DFT results

rev-vdW-DF2 predicts that MoTaS2Te2 (P-6m2) has a density of 7.517 g/cm^3, a mean distance to the closest neighbouring atom of 2.608 Å, a cell parameter a of 3.400 Å, a c-axis length of 13.16 Å and an average nearest-neighbor distance at the 6-coordinate Ta site of 2.496 Å.
r²SCAN+rVV10 predicts that MgSnSSe (P6_3mc) has a density of 3.983 g/cm^3, a mean distance to the closest neighbouring atom of 2.555 Å, a cell parameter a of 4.058 Å, a c-axis length of 14.85 Å and an average nearest-neighbor distance at the 3-coordinate Mg site of 2.517 Å.